First-principles data

At the r2SCAN+U level, O<sub>8</sub>Si<sub>2</sub>V<sub>3</sub> [Pc] shows a free path beyond which half of the heat is carried at 300 K by the Boltzmann equation in r2SCAN+U of 87.2 nm and a share of the heat-carrying phonons' scattering that is by four-phonon collisions at 300 K by the Boltzmann equation in r2SCAN+U of 1.5 %. According to r2SCAN+U, MnO<sub>6</sub>Ti<sub>2</sub>Zn [R3] has a free path beyond which half of the heat is carried at 300 K by the Boltzmann equation in r2SCAN+U of 37.6 nm, a share of the heat-carrying phonons' scattering that is by four-phonon collisions at 300 K by the Boltzmann equation in r2SCAN+U of 11.6 % and a share of the lattice thermal conductivity in r2SCAN+U at 300 K that is left in grains of 50 nm of 58.2 %. According to r2SCAN+U, CrMg<sub>30</sub>MnO<sub>32</sub> [P4/mmm] has a free path beyond which half of the heat is carried at 300 K by the Boltzmann equation in r2SCAN+U of 321.8 nm and a share of the heat-carrying phonons' scattering that is by four-phonon collisions at 300 K by the Boltzmann equation in r2SCAN+U of 3.5 %. At the r2SCAN+U level, holmium orthoferrite perovskite shows a free path beyond which half of the heat is carried at 300 K by the Boltzmann equation in r2SCAN+U of 56.7 nm and a share of the heat-carrying phonons' scattering that is by four-phonon collisions at 300 K by the Boltzmann equation in r2SCAN+U of 9.7 %. At the r2SCAN+U level, murdochite-type MnNi<sub>6</sub>O<sub>8</sub> shows a free path beyond which half of the heat is carried at 300 K by the Boltzmann equation in r2SCAN+U of 121.8 nm, a share of the heat-carrying phonons' scattering that is by four-phonon collisions at 300 K by the Boltzmann equation in r2SCAN+U of 5.0 % and a rise in the lattice thermal conductivity in r2SCAN+U at 300 K with one isotope of each element of 1.8 %. According to r2SCAN+U, C<sub>2</sub>CaNiO<sub>6</sub> [R-3] has a free path beyond which half of the heat is carried at 300 K by the Boltzmann equation in r2SCAN+U of 25.6 nm and a share of the heat-carrying phonons' scattering that is by four-phonon collisions at 300 K by the Boltzmann equation in r2SCAN+U of 10.0 %. At the r2SCAN+U level, Li<sub>5</sub>Mn<sub>2</sub>NiO<sub>8</sub> [C2/m] shows a free path beyond which half of the heat is carried at 300 K by the Boltzmann equation in r2SCAN+U of 20.7 nm and a share of the heat-carrying phonons' scattering that is by four-phonon collisions at 300 K by the Boltzmann equation in r2SCAN+U of 25.0 %. According to r2SCAN+U, copper aluminate (CuAl<sub>2</sub>O<sub>4</sub>) [I4<sub>1</sub>/amd] has a free path beyond which half of the heat is carried at 300 K by the Boltzmann equation in r2SCAN+U of 8.7 nm, a share of the heat-carrying phonons' scattering that is by four-phonon collisions at 300 K by the Boltzmann equation in r2SCAN+U of 9.7 % and a share of the lattice thermal conductivity in r2SCAN+U at 300 K that is left in grains of 50 nm of 70.4 %. According to r2SCAN+U, B<sub>2</sub>O<sub>4</sub>V [C2/c] has a free path beyond which half of the heat is carried at 300 K by the Boltzmann equation in r2SCAN+U of 85.5 nm and a share of the heat-carrying phonons' scattering that is by four-phonon collisions at 300 K by the Boltzmann equation in r2SCAN+U of 2.2 %. At the r2SCAN+U level, Co<sub>2</sub>MgMn<sub>2</sub>O<sub>8</sub> [Imm2] shows a free path beyond which half of the heat is carried at 300 K by the Boltzmann equation in r2SCAN+U of 158.8 nm and a share of the heat-carrying phonons' scattering that is by four-phonon collisions at 300 K by the Boltzmann equation in r2SCAN+U of 1.9 %. At the r2SCAN+U level, rock-salt nickel oxide shows a free path beyond which half of the heat is carried at 300 K by the Boltzmann equation in r2SCAN+U of 161.3 nm, a share of the heat-carrying phonons' scattering that is by four-phonon collisions at 300 K by the Boltzmann equation in r2SCAN+U of 9.3 % and a share of the lattice thermal conductivity in r2SCAN+U at 300 K that is left in grains of 50 nm of 36.3 %. According to r2SCAN+U, FeMg<sub>30</sub>NbO<sub>32</sub> [P4/mmm] has a free path beyond which half of the heat is carried at 300 K by the Boltzmann equation in r2SCAN+U of 109.7 nm and a share of the heat-carrying phonons' scattering that is by four-phonon collisions at 300 K by the Boltzmann equation in r2SCAN+U of 3.2 %. According to r2SCAN+U, MgNiO<sub>6</sub>Si<sub>2</sub> [C2/c] has a free path beyond which half of the heat is carried at 300 K by the Boltzmann equation in r2SCAN+U of 58.1 nm and a share of the heat-carrying phonons' scattering that is by four-phonon collisions at 300 K by the Boltzmann equation in r2SCAN+U of 4.0 %. At the r2SCAN+U level, zircon gadolinium vanadate shows a free path beyond which half of the heat is carried at 300 K by the Boltzmann equation in r2SCAN+U of 38.9 nm and a share of the heat-carrying phonons' scattering that is by four-phonon collisions at 300 K by the Boltzmann equation in r2SCAN+U of 7.0 %. At the r2SCAN+U level, CaVO2 [R-3m] shows a free path beyond which half of the heat is carried at 300 K by the Boltzmann equation in r2SCAN+U of 50.4 nm and a share of the heat-carrying phonons' scattering that is by four-phonon collisions at 300 K by the Boltzmann equation in r2SCAN+U of 5.4 %. At the r2SCAN+U level, Mg<sub>3</sub>NiO<sub>4</sub> [Pm-3m] shows a free path beyond which half of the heat is carried at 300 K by the Boltzmann equation in r2SCAN+U of 197.4 nm and a share of the heat-carrying phonons' scattering that is by four-phonon collisions at 300 K by the Boltzmann equation in r2SCAN+U of 6.0 %. At the r2SCAN+U level, RaSrCu2O4 [P4/mmm] shows a free path beyond which half of the heat is carried at 300 K by the Boltzmann equation in r2SCAN+U of 13.3 nm, a share of the heat-carrying phonons' scattering that is by four-phonon collisions at 300 K by the Boltzmann equation in r2SCAN+U of 5.9 % and a share of the lattice thermal conductivity in r2SCAN+U at 300 K that is left in grains of 50 nm of 61.5 %. According to r2SCAN+U, Li<sub>3</sub>Ni<sub>5</sub>O<sub>10</sub> [P1] has a free path beyond which half of the heat is carried at 300 K by the Boltzmann equation in r2SCAN+U of 27.0 nm and a share of the heat-carrying phonons' scattering that is by four-phonon collisions in r2SCAN+U at 300 K of 5.79 %.